First-principles data

Formula & Symmetry & System & Method & Remark & Result \\
\hline
ScMnGe & Pnma & - & HSE06 & not the ground state & average volume per atom 18.2 Å³ per atom \\
Ba2Zn4AlSn3 & No. 115 & neutral Al antisite on the Zn site (site 2 of 3), supercell of 30 atoms & r²SCAN & - & mean outward relaxation of the nearest neighbours around the defect 0.019 Å; maximum displacement of a host atom from its unrelaxed position 0.026 Å \\
MnAuSe4 & No. 10 & Cd-for-Mn substitution, dopant: Cd, 25% & optB88-vdW & - & average DOS within approximately ±0.4 eV of the Fermi level 0.421 states/eV per atom; spin polarisation of the electronic states near the Fermi level -33.82 %; total spin magnetic moment of the cell 6.566 μ_B; max. atomic spin moment ms 2.319 μ_B \\
Zr5Ir3 & P63/mcm & Ti substituting for Zr (8-fold site), 1 in 20 & r2SCAN+SOC & - & average DOS within approximately ±0.4 eV of the Fermi level 0.828 states/eV per atom \\
Zr4CSb2As & - & (11-20)-oriented slab, approximately 7 Å thick, with Sn on the outermost Sb sites & r²SCAN & - & theoretical band gap Eg 0.00 eV \\
Nb3Ni2 & No. 139 & neutral missing Nb atom (14-fold site), supercell of 25 atoms & r²SCAN & - & average DOS within approximately ±0.4 eV of the Fermi level 0.919 states/eV per atom \\
Au2AgIn2Sn & No. 115 & Zn-for-Au substitution, site fraction 1/8 & r²SCAN & - & ΔE_sub 0.59 eV \\
Mg5RhHg & No. 12 & - & r²SCAN & - & average volume per atom 20.1 Å³ per atom \\
strontium nitride hydride & No. 164 & - & MACE-MPA-0 (machine-learned potential) & - & average volume per atom 20.6 Å³ per atom \\
SrPd3Ga & P4/nmm & - & v2-sregTM & doubtful & optical extinction coefficient at a wavelength of 589 nm 3.113 \\
Hf5In3 & - & (110) film, about 11 Å thick ({100} on the underlying cubic axes), with Mg for the outermost In & r²SCAN & - & average DOS within approximately ±0.2 eV of the Fermi level 1.111 states/eV per atom \\
Hf2Ni3CuAl2 & No. 156 & (11-20) surface plane, film 4.1 angstroms in thickness & HSE12s & doubtful: it includes the strain energy of another functional's geometry & specific surface energy 2.07 J/m^2 \\
lanthanum orthoantimonate & No. 15 & (001) surface plane, film 10.2 angstroms in thickness & optB88-vdW & doubtful: it includes the strain energy of another functional's geometry & specific surface energy 1.28 J/m^2 \\
BaH4O2Br2 & No. 15 & neutral missing H atom (site 1 of 2), 36-atom supercell, elemental reference states & r2SCAN+D3(BJ) & - & ΔEf 2.76 eV \\
SrS3 & Aea2 & (100) surface, 16.9 Å film & HSE06 & - & electron affinity 2.86 eV \\
Ti4SiC2Sb & P-6m2 & neutral Sb vacancy, 32-atom cell, from the pure elements & MS-B86bl & doubtful: it includes the strain energy of another functional's geometry & ΔEf 0.93 eV \\
NiAgCu2Al6 & No. 156 & (11-20) surface plane, film 8.3 angstroms in thickness & r²SCAN & - & specific surface energy 1.17 J/m^2 \\
Sn4Hg2SeS2Te3 & Pm & - & LDA & doubtful: it includes the strain energy of another functional's geometry & E_mix (ref. Sn4Hg2S3Te3 and Sn4Hg2Se3Te3, both Pm) 4.735 meV atom⁻¹ \\
Cd3Hg3Se2Te4 & No. 1 & As-for-Te substitution (4-fold site), site fraction 1/8 & PET-OMAD-S (machine-learned potential) & - & ΔE_sub 0.91 eV \\
Cu2HfS3 & P21/m & - & PBEsol & - & harmonic mean of the directional hole effective masses 0.463 m0; G_VRH 28.64 GPa; Hill-averaged Young's modulus 73.92 GPa; Poisson's ratio (Voigt–Reuss–Hill average) 0.291; polycrystalline P-wave velocity 3.996 km s⁻¹ \\
Al4TiO8 & No. 12 & Ge-for-Al substitution (4-fold site), site fraction 1/12 & r²SCAN & - & theoretical largest energy gap near the Fermi level 2.754 eV; theoretical electronic gap between occupied and empty levels 0.549 eV \\
V4Cr & R-3m & (10-11) surface, 10.3 Å film & HSE06 & - & theoretical band gap Eg 0.00 eV \\
CaBi2O6 & No. 162 & - & MACE-MPA-0 (machine-learned potential) & - & heat of formation -1.51 eV atom⁻¹ \\
La3Pt2Cu2Ge4 & Immm & neutral La interstitial, 33-atom cell & EV93 & - & average DOS within approximately ±0.4 eV of the Fermi level 0.531 states/eV per atom \\